DFT results

Crystal & Case & Method & Remark & Result \\
\hline
bcc Hg & DFT-r2SCAN optimised crystal structure & DFT-r2SCAN & the lattice has imaginary phonons at 295 K in one or more functionals & ballistic conductance per unit area across the (001) plane 0.297 ×10¹⁵ S/m²; ballistic conductance per unit area across the (110) plane 0.317 ×10¹⁵ S/m²; ballistic conductance per unit area across the (111) plane 0.321 ×10¹⁵ S/m² \\
m-HfO$_{2}$ & interstitial oxygen, charge +1, spin 1/2, about C1 symmetry, nucleus: O with 1 O at 1.38 Å and 3 Hf at 2.17 to 2.34 Å, 1.38 Å from the atom with the most spin & PBEsol on HSE06 geometries & - & ¹⁷O hyperfine coupling (A$_{xx}$ + A$_{yy}$ + A$_{zz}$)/3 -9.31 MHz; b(¹⁷O) in A∥ = a + 2b -27.2 MHz; eQV_zz/h at the ¹⁷O nucleus -14.4 MHz; net spin within the atom's Voronoi cell 0.146 electrons \\
Si₂O≡Si• defect at the SiO$_{2}$/Si$_{0.75}$Ge$_{0.25}$(001) interface, Si$_{0.75}$Ge$_{0.25}$ pseudomorphic to Si & 0.7 Å into the Si0.75Ge0.25 from interface 2, total charge 0, reaction: Si• + HF → Si-F + H & r2SCAN+rVV10 & one path at one site in one model; the released atom ends up bonded, not free; not checked against measurements & ΔE‡ (forward) 0.76 eV; reverse barrier 1.67 eV; energy change of the reaction (products minus reactants) -0.92 eV \\
InGaZnO$_{4}$ quenched into the amorphous state at 3 K ps⁻¹ & O atom (neighbours Zn at 1.94 Å (which has 4 O), In at 2.07 Å (6 O), In at 2.10 Å (6 O)), pristine, quenched model 3, 1 eV broadening, energies calibrated against the measured ZnO peak & LAK with a full core hole on r2SCAN geometries & such values missed their lab check; a learned potential made the glass & X-ray absorption peak energy E$_{p}$ (O K edge, 5th of 5 peaks) 547.2 eV \\
a free-standing (101) film of 6 cation layers cut from tetragonal (P42/nmc) Hf0.5Zr0.5O2 & indexed on a 3.6 × 3.6 × 5.2 Å cell, Hf and Zr in alternate planes, 1×2 cell, bare & PBEsol on r2SCAN+rVV10 geometries & not checked against measurements & E$_{surf}$ (mean of both faces) 1.19 J/m2; relative energy ΔE referenced to monoclinic P21/c bulk 385.9 meV per cation; parent bulk phase energy with the monoclinic (P21/c) bulk set to zero 106.6 meV per cation; absolute difference in E$_{vac}$ between the top and bottom surfaces 0.04 eV \\
Ni1 Si2 (221) surface & fluorite structure, unreconstructed, terrace ending in a whole Si-Ni-Si layer, vicinal to (111), third lowest-energy edge termination in PBEsol at midway chemical potentials, whose least coordinated atom is Si with 4 neighbours, with 1 more Si atom per period than the crystal and its terraces would have & LDA on rescaled PBEsol geometries & not checked against measurements & electron work function 5.01 eV \\
diamond (111) (H-terminated apart from the reacting site) & reaction C2H2(g) → C2H2* (addition to dangling bonds; one C atom bonds to each site) at two neighbouring top atoms (bare C and bare C), 0.88 nm² supercell & transition-state theory on RPBE//r2SCAN+rVV10 & r2SCAN+rVV10 missed its lab check on barriers; a spin crossing wasn't calculated; a structure isn't fully relaxed; its electronic state is in doubt & common logarithm of the barrier-crossing frequency per free site, in s⁻¹, from the gas at 1 Torr and 700 °C 1.6; common logarithm of the barrier-crossing frequency per free site, in s⁻¹, from the gas at 1 Torr and 900 °C 2.0; common logarithm of the barrier-crossing frequency per free site, in s⁻¹, from the gas at 1 Torr and 1100 °C 2.3 \\
amorphous gallium zinc oxide with an atomic Ga:Zn ratio of 2:1 & O atom (bonded to 2 Ga and 1 Zn at 1.83 to 1.95 Å), quenched structure 1, no defects & DFT-r2SCAN & such values missed their lab check; a learned potential made the glass & ¹⁷O QCC (C_Q) 5.51 MHz; electric field gradient asymmetry parameter 0.84 \\
sapphire (Al$_{2}$O$_{3}$) & selenium at the oxygen position, total magnetization (μB): 0 for q = +2, 1 for q = +1 & DFT-HSE06 & one charge is never the lowest (negative U) & charge-state transition level (2+/1+) referenced to the VBM 2.36 eV; charge-state transition level (2+/1+) under the CBM 5.76 eV \\
dissociation of SiHOCH(CH$_{2}$N(CH$_{3}$)$_{2}$)(CH$_{3}$)* into dmap* and SiH* on the Ni-terminated δ-Ni$_{2}$Si(100) surface (axes b < a < c) & dmap: 1-dimethylamino-2-propoxide & RPBE//rev-vdW-DF2 & not checked against measurements & reaction energy with each species adsorbed separately 0.19 eV \\
gas-phase dissociative ionization e⁻ + MgCl(NHMe) → MgCl + NHMe⁺ (rearranged) + 2 e⁻ & - & ωB97M-V//ωB97X-D3(BJ) & not checked against measurements & thermodynamic threshold energy at 0 K 9.12 eV \\
an O vacancy with added N near the interface of amorphous SiO2 on amorphous InGaZnO4 (model 2) & 1.7 Å into the amorphous SiO2 from interface 1 & DFT-HSE06 & one site in one model; includes a wider rearrangement of the stack; not checked against measurements & nitrogen binding energy (positive when bound, relative to the free atom) for a charge-conserving reaction at q = +2 3.48 eV; nitrogen binding energy (positive when bound, relative to the free atom) for E$_{F}$ at the top of the valence band of amorphous InGaZnO$_{4}$ 3.48 eV; nitrogen binding energy (positive when bound, relative to the free atom) for a midgap Fermi level in amorphous InGaZnO$_{4}$ 3.84 eV \\
a-In–Ga–Zn–O with cation ratio In:Ga:Zn = 1:3:6 & Ga atom (neighbours O at 1.82, 1.82, 1.86 and 1.90 Å; nearest metal Zn at 2.93 Å; 6.77 Å from the defect) at an O vacancy holding one H (charge 0; as H on metal; the missing O was bonded to 2 In, 1 Ga and 1 Zn; nearest metals In at 1.9 Å, Zn at 2.0 Å, Ga at 2.6 Å, In at 2.6 Å and Zn at 3.0 Å) & HSE06 on r2SCAN geometries & a learned potential made the glass; this form is never the stable one in HSE06 & local s spin magnetization inside the PAW sphere 0.002 electrons; p component of the local spin magnetization in the PAW sphere 0.002 electrons; d spin density integrated over the atom's PAW sphere 0.000 electrons \\
Mo on Ta's site in amorphous Ru50Ta50 & mean over sites & DFT-r2SCAN & not checked against measurements; a learned potential made the glass; only 2 sites gave a value; sites were chosen for an easy hop of the host's atom & E$_{bind}$ to an adjacent Ta vacancy (> 0 for attraction) -0.07 eV; migration energy for exchange with a neighbouring Ta vacancy 1.08 eV \\
MoF$_{4}$ on Mo(321) & - & r2SCAN+rVV10//rev-vdW-DF2 & the same calculation in rev-vdW-DF2 missed its lab check on binding energies; some starts fell apart, so it may be short-lived & harmonic Gibbs free energy of adsorption at 10 Pa and 200 °C -4.00 eV; harmonic Gibbs free energy of adsorption at 10 Pa and 300 °C -3.69 eV; harmonic Gibbs free energy of adsorption at 10 Pa and 400 °C -3.38 eV \\
H$_{3}$PO$_{4}$-mediated Ga–As bond scission in the GaAs model cluster GaCl$_{2}$(H$_{2}$O)-AsH$_{2}$ in water & pathway with the entering group first bound to the metal, at 1 M etchant with 3 more explicit waters & PBE0-D3(BJ)/SMD//B3LYP-D4 & this method missed its lab check; the change with temperature is unreliable; the metal has fewer neighbors than in many solids, so may react far more easily than its film; the metal may hold too few waters; ωB97M-V's barriers on metals are below measured ones & log10 of the Eyring rate constant per bond (s⁻¹) at 80 °C and 1 M etchant 4.9; log10 of the Eyring rate constant per bond (s⁻¹) at 160 °C and 1 M etchant 4.8 \\
intermediate in the aqueous cleavage of the Al-N bond of [Al(OH)3-NH2]⁻ (a cluster model of AlN in an alkali) by F⁻ & 3 further explicit waters, etchant at 1 mol/L, a path on which the metal first binds the new group; at this point: with the bond whole and a new group other than water on the metal & ωB97M-V/SMD//B3LYP-D4 & continuum solvation is poor at so high a charge & Wiberg bond index (WBI) for the Al-N bond to the departing group 0.32; net atomic charge of the aluminum centre from intrinsic atomic orbitals 1.46 e; leaving-nitrogen IAO charge -0.81 e; Al-F Wiberg bond order (new bond) 0.45 \\
the reaction NH* + O* → OH* + N* on Sc/Si-terminated ScSi(010) (axes c < a < b) & - & RPBE//rev-vdW-DF2 & not checked against measurements; the program warned about an electronic state & reaction energy with each species adsorbed separately 0.20 eV \\
a-In–Ga–Zn–O with cation ratio In:Ga:Zn = 5:1:3 & In atom (bonded to 6 O; 2.73 Å from the defect) at interstitial H (charge -1; as a hydroxyl; nearest metals Zn at 2.4 Å, In at 2.6 Å, In at 2.7 Å, In at 2.7 Å and In at 2.8 Å) & DFT-r2SCAN & not checked against measurements; a learned potential made the glass; it may ionize in a larger cell; metals trap two of the electrons, and in HSE06 such forms are almost never as stable as charge +1; without the cell's charged background, about 0.2 eV higher per unit of positive charge; with the core hole its sign may differ & In 1s binding energy shift in the initial-state approximation, relative to the In mean in the pristine film 0.14 eV; In 1s BE shift (initial state only, same atom, defective minus pristine) 0.23 eV \\
gas-phase dissociative ionization e⁻ + HfCp2F → HfCp2 + F⁺ + 2 e⁻ & - & PBE0-D3(BJ)//ωB97X-D3(BJ) & not checked against measurements; a ground state's spin is unsure & thermodynamic threshold energy at 0 K 24.08 eV \\
Sc in place of Al paired with a vacancy of N at the 180° domain wall on (10-10) in wurtzite AlN & the zigzag inversion boundary IDB*, charge +1, defect at (0.333, 0.667, 0) and (0.667, 0.333, 0) of the non-polar parent's cell, one defect per 93 Å² of wall & r2SCAN on r2SCAN+rVV10 geometries & not checked against measurements; uncorrected for its images' field, which can attract the wall & defect-to-DW binding energy (positive means attraction) 0.236 eV; unsigned energy difference of the defect between the two domains 0.000 eV \\
Al centre with 3 N(CH$_{3}$)$_{2}$ groups adsorbed at the Al/Rh-terminated (110) face of RhAl & - & detailed balance with unit sticking on rev-vdW-DF2 & this method missed its lab check on binding energies & log10 of the desorption rate constant in s⁻¹ at 200 °C -9.1; log10 of the desorption rate constant in s⁻¹ at 300 °C -4.2; log10 of the desorption rate constant in s⁻¹ at 400 °C -0.8 \\
decomposition of adsorbed cyclo[CH$_{2}$CH$_{2}$CH$_{2}$CH$_{2}$CHCH] to adsorbed cyclo[CH$_{2}$CH$_{2}$CH$_{2}$CHCHCH] and adsorbed H on Si-terminated tetragonal MoSi$_{2}$(112) & - & rev-vdW-DF2 & - & length of the breaking C-H bond in the transition state 1.39 Å; imaginary frequency of the transition state (magnitude, rigid slab) 750 cm⁻¹; q$_{Bader}$(ads) at the TS -0.74 e; ZPE correction to the forward barrier -0.18 eV \\
BN* → B* + N* on Si-terminated TaSi$_{2}$(10-12) & - & RPBE//rev-vdW-DF2 & - & E$_{a}$ from the adsorbed reactant 0.89 eV \\